Simulation summary

Crystal  Space group  Case  Theory  Volume [Å³ per atom]
YTiRh  P4/nmm, No. 129  -  DFT (r2SCAN)  20.9
KCu2MnO6  R-3, No. 148  -  r2SCAN+U  13.8
KTlCO3  C2/c  -  DFT (r2SCAN)  16.3
CsYZn2Se4  P-3m1, No. 164  non-spin-polarized  r2SCAN+rVV10  27.1